DFT results

## zirconium tin selenide ZrSn2Se4 (space group #55)
Boltzmann equation in r2SCAN+rVV10 results
relative coherence contribution to the lattice thermal conductivity at 300 K (BTE, r2SCAN): 8.29 %
r2SCAN Boltzmann-equation mean phonon linewidth relative to frequency at 300 K: 2.87 %
average lattice thermal conductivity at 300 K (r2SCAN+rVV10): 1.2 W/(m·K)

## lithium manganese oxide LiMn3O6 (space group #8)
r2SCAN results
formation energy from the elements: -2.10 eV per atom

## AgPtPS2 (space group #14)
HSE06+D3 results
volume per atom: 17.6 A^3/atom

## Ta-Ga compound Ta5Ga3 (space group #140)
r2SCAN results
net magnetic moment μ: 0.00 Bohr magnetons per atom

## La5Te5S2 (space group #12)
r2SCAN+rVV10 results
net magnetic moment μ: 0.00 Bohr magnetons per atom

## palladium sulfide Pd6S (space group #163)
r2SCAN results
formation energy from the elements: -0.15 eV per atom

## thallium tungsten oxide Tl6WO12 (space group #148)
HSE06 results
volume per atom: 13.5 A^3/atom

## strontium iridium oxide Sr5Ir6O18 (space group #204)
r2SCAN, for the best-conducting or the mean polarisation results
remark: above a zero of ε1 at 0.37 eV that is too damped to count
lowest plasmon energy (best-conducting or mean polarization): 23.99 eV